Relaxed structures from a DFT study of B on Si's site next to Ge on Si's site in SiO2 (P3221)

They can include metastable forms and reference structures, such as a clean host or a free molecule. Learned potentials proposed many of the starting structures, and made any amorphous part.

A periodic cell (BGeO96Si46, charge -2, net moment 1 μB), relaxed in HSE06:
144
Lattice="-12.2981 4.2602 0 -2.4596 -12.7805 0 7.3788 4.2602 10.8321" pbc="T T T"
Si -6.058 -10.578 0.002
Si -8.482 -6.238 0.001
Si -3.567 -6.219 0.051
O -4.606 -10.362 0.63
O -7 -5.983 0.593
O -4.595 -1.775 0.649
O -9.512 -1.727 0.643
O -12.097 2.558 0.592
B -13.241 -7.421 0.743
O -2.101 -5.971 0.658
O -7.041 2.371 0.652
O -12.066 -6.553 0.846
O -2.116 -10.904 1.114
O -11.967 -2.489 1.136
O -9.592 1.821 1.07
O -9.428 -6.701 1.198
O -2.188 -2.59 1.156
O -7.06 -2.407 1.173
O -4.58 1.677 1.17
O -4.559 -6.632 1.259
O -10.626 4.198 1.678
Si -3.528 -10.79 1.773
Si -6.057 -6.453 1.812
Si -1.099 -6.466 1.826
Si -3.606 -2.27 1.82
Si -8.514 -2.178 1.823
Si -6.025 1.959 1.821
Si -10.983 2.352 1.789
Si -10.892 -6.635 1.907
O 0.675 -3.456 2.259
O -6.568 -7.844 2.429
O -1.656 -7.832 2.458
O -8.977 -3.561 2.489
O -4.178 -3.611 2.503
O -6.511 0.606 2.538
O -1.599 0.636 2.503
O -10.897 -5.295 2.84
O -3.565 -9.603 2.891
O -11.015 -7.914 2.86
O -3.496 -1.126 2.945
O -5.927 3.132 2.923
O -0.988 -5.352 2.971
O -6.083 -5.335 2.976
O -8.48 -1.04 2.96
O 1.57 -1.523 3.377
Si -9.969 4.211 3.436
Si -0.051 -4.126 3.497
Si -7.484 -8.5 3.585
Si -2.606 -8.51 3.569
Si -9.975 -4.225 3.573
Si -5.129 -4.226 3.647
Si -2.563 0.002 3.618
Si -7.543 0.072 3.657
O 1.367 1.157 4.036
O -10.905 -3.082 4.223
O -3.529 1.128 4.249
O -8.391 -7.375 4.279
O -3.528 -7.369 4.25
O -6.046 -3.081 4.301
O -1.058 -3.139 4.303
O -8.411 1.267 4.252
O 0.943 -4.783 4.619
O -1.7 -9.17 4.727
O -9.079 -4.89 4.743
O -4.066 3.649 4.716
O -4.218 -4.893 4.793
O -1.708 -0.654 4.819
O -6.691 -0.608 4.843
O -9.165 3.764 4.907
Si 1.322 -6.171 5.331
Si 1.297 2.179 5.256
Si -8.55 -6.25 5.418
Si -3.668 -6.272 5.417
Si -3.613 2.262 5.389
Si -8.61 2.375 5.422
Si -6.139 -1.973 5.473
Si -1.213 -2.048 5.468
O 2.726 2.435 5.96
O -7.123 -5.963 6.111
O -2.251 -5.965 6.106
O -9.549 -1.764 6.062
O -4.686 -1.694 6.094
O -2.17 2.483 6.063
O -7.152 2.563 6.124
O 0.175 -1.791 6.229
O 0.291 1.65 6.417
O -4.687 -6.816 6.54
O 0.245 -6.613 6.452
O -4.665 1.805 6.515
O -2.294 -2.573 6.562
O -7.118 -2.516 6.631
O 2.712 -2.529 6.553
O -7.112 6.026 6.558
Si -1.103 1.954 7.146
Si 3.703 1.979 7.148
Si -6.112 -6.529 7.238
Si -1.169 -6.455 7.191
Si -8.592 -2.304 7.245
Si -6.115 1.984 7.203
Si 1.299 -2.289 7.261
Si -3.71 -2.234 7.263
O 3.178 -7.975 7.818
O -1.625 -7.86 7.83
O -6.575 0.545 7.766
O -1.631 0.607 7.847
O -4.212 4.854 7.816
O 0.848 -3.685 7.93
O 3.216 0.622 7.862
O -4.382 -3.501 7.964
O -0.942 3.07 8.295
O 3.706 3.135 8.28
O -5.972 -5.475 8.432
O -1.072 -5.38 8.384
O 1.413 -1.183 8.434
O -3.527 -1.091 8.38
O -5.996 3.032 8.429
O 3.718 -5.506 8.458
Si 2.22 -8.568 8.976
Si -2.564 0.016 9.019
Si 2.332 -0.019 9.043
Si -5.089 4.224 9.017
Si -0.066 4.231 8.976
Si -0.124 -4.276 9.067
Si -5.089 -4.327 9.175
Ge -7.424 -0.131 9.161
O 1.334 -7.388 9.623
O -1.041 -3.108 9.683
O 1.376 1.088 9.717
O -3.481 1.164 9.669
O -6.048 5.337 9.659
O -1.053 5.258 9.697
O 3.814 -3.125 9.776
O -3.866 -4.993 9.989
O 5.532 3.528 10.146
O -4.098 3.646 10.146
O 0.904 3.618 10.107
O 0.759 -4.924 10.248
O -6.027 -3.526 10.163
O -1.626 -0.608 10.169
O 3.306 -0.595 10.192
Si 6.171 2.206 10.816
Si -3.581 2.288 10.823
Si 1.339 2.255 10.827
Si -1.117 6.442 10.806

A periodic cell (BGeO96Si46, charge -3), relaxed in HSE06:
144
Lattice="-12.2981 4.2602 0 -2.4596 -12.7805 0 7.3788 4.2602 10.8321" pbc="T T T"
Si -6.026 -10.614 0.018
Si -6.077 -1.979 0.02
O -2.319 -9.919 0.431
B -13.582 -6.663 0.378
O -9.548 -1.71 0.621
O -12.012 2.368 0.594
O -7.116 2.564 0.648
O -4.654 -10.511 0.749
O -12.213 -6.15 0.652
O -7.138 -5.963 0.651
O -2.185 -5.976 0.708
O -4.647 -1.713 0.697
O -9.642 -6.704 1.098
O -4.641 -6.716 1.132
O -2.192 -2.515 1.115
O -4.702 1.672 1.074
O -9.549 1.763 1.148
O -7.108 -2.469 1.163
O -11.996 -2.404 1.175
O -1.819 -11.794 1.419
Si -3.216 -10.845 1.576
Si -11.133 -6.516 1.734
Si -6.087 -6.486 1.757
Si -1.159 -6.464 1.834
Si -8.569 -2.222 1.795
Si -3.603 -2.218 1.823
Si -11.009 1.99 1.79
Si -6.097 2.003 1.767
O -6.636 -7.865 2.369
O -9.087 -3.61 2.417
O -6.682 0.649 2.412
O -1.534 0.617 2.431
O -11.459 -7.903 2.504
O -4.14 -3.593 2.469
O -11.481 0.603 2.465
O -1.588 -7.814 2.555
O -3.306 -9.781 2.891
O -10.985 -5.359 2.884
O -6.012 -5.385 2.938
O -5.953 3.1 2.941
O -1.091 -5.331 2.988
O 1.356 -1.197 2.977
O -8.525 -1.106 2.956
O -3.456 -1.111 2.969
Si -2.475 0.059 3.548
Si -2.549 -8.583 3.588
Si -7.493 -8.517 3.561
Si -10.028 -4.27 3.557
Si -5.059 -4.273 3.602
Si -0.122 -4.235 3.639
Si -7.561 0.017 3.605
Si -10.058 4.28 3.552
O -3.46 1.168 4.207
O -3.555 -7.496 4.281
O -8.423 -7.403 4.253
O -5.999 -3.174 4.289
O -10.902 -3.112 4.254
O -1.033 -3.087 4.296
O 1.327 1.136 4.269
O -8.45 1.152 4.306
O -4.101 -4.954 4.704
O -9.085 -4.928 4.69
O -6.577 -0.672 4.663
O -9.153 3.654 4.739
O -4.015 3.69 4.663
O -1.62 -9.118 4.813
O 0.801 -4.883 4.79
O -1.661 -0.6 4.808
Si -3.561 2.298 5.337
Si -8.532 -6.266 5.387
Si -3.623 -6.331 5.391
Si 1.339 -6.264 5.427
Si -6.102 -2.01 5.412
Si -8.533 2.339 5.409
Si 1.314 2.255 5.414
Si -1.171 -1.977 5.462
O -7.069 2.76 5.932
O -7.094 -5.967 6.045
O -4.641 -1.757 6.03
O -2.125 2.544 6.037
O 2.783 2.457 6.043
O -2.179 -6.065 6.062
O -9.531 -1.752 6.088
O 0.257 -1.758 6.172
O 0.297 -6.777 6.55
O -7.107 -2.513 6.546
O -4.621 1.877 6.455
O -4.653 -6.722 6.572
O -2.219 -2.518 6.572
O 2.765 -2.411 6.577
O 0.324 1.796 6.608
O -7.065 6.013 6.555
Si -6.13 2.021 7.056
Si -1.141 -6.513 7.212
Si -6.099 -6.437 7.233
Si -3.672 -2.227 7.225
Si 3.78 1.976 7.211
Si -1.144 2.051 7.209
Si -8.522 -2.224 7.294
Si 1.336 -2.24 7.275
O -6.779 0.646 7.396
O -9.076 -3.686 7.782
O -1.646 -7.879 7.897
O 0.848 -3.63 7.922
O 3.257 0.608 7.873
O -1.67 0.688 7.87
O -4.17 4.952 7.851
O -4.242 -3.533 7.952
O -1.041 -5.374 8.345
O -3.552 -1.048 8.307
O -5.979 3.08 8.3
O -6.037 -5.322 8.385
O 1.385 -1.118 8.436
O 3.839 3.091 8.366
O -1.087 3.176 8.367
O 3.855 -5.478 8.486
Si 2.332 -8.533 8.981
Si -2.616 0.038 9.002
Si -5.104 4.241 8.961
Si -0.146 4.293 9.037
Si -0.082 -4.287 9.062
Si -5.195 -4.136 9.138
Si 2.346 0.009 9.066
Ge -7.071 -0.126 9.205
O 1.366 -7.431 9.633
O 3.884 -3.078 9.637
O -6.07 5.343 9.634
O -1.041 -3.161 9.708
O -3.529 1.161 9.692
O 1.409 1.172 9.69
O -1.074 5.434 9.675
O -6.119 -3.095 9.866
O -1.667 -0.634 10.112
O 5.722 3.594 10.126
O -4.14 3.657 10.123
O 0.81 -4.956 10.213
O -4.171 -4.859 10.178
O 3.266 -0.572 10.24
O 0.765 3.65 10.198
Si -1.197 -2.002 10.819
Si 3.786 -2.025 10.788
Si 6.203 2.216 10.787
Si -3.633 2.301 10.818
Si -1.183 6.567 10.826
